First-principles data

We ran MACE-MPA-0 (machine-learned potential) on InRh₂Ta₂ (I4/mmm) and found that its heat of formation is -0.43 eV per atom.
We ran PBEsol on Fe2Mo (P63/mmc) (remark: doubtful) and found that its heat of formation is -0.07 eV per atom.
We ran r2SCAN+rVV10 on orthorhombic mercury(II) oxide (+0.75% uniaxial strain along [100]) and found that its electron band mass is 1.18 m₀.
When PdPtBa₂Ge₄ (Amm2) is calculated with PBEsol, the theoretical band gap is 0.00 eV.
When SnCdZn₅O₈ (Immm) is calculated with PBEsol, the electron band mass is 0.18 m₀.
We ran OFR2 on Rb2HCl (P4/mmm) and found that its directional harmonic mean hole mass ⟨1/mh*⟩⁻¹ is 1.621 m₀.
When MoW₄TaC₆ (P3m1) is calculated with r2SCAN, the DOS near EF (about ±0.4 eV) is 0.420 states/eV per atom.
We ran PET-OMAD-S (machine-learned potential) on SnSc₂N₃ (P3̄m1) and found that its min. optical phonon freq. at Γ (imag. as negative) is 121.4 1/cm.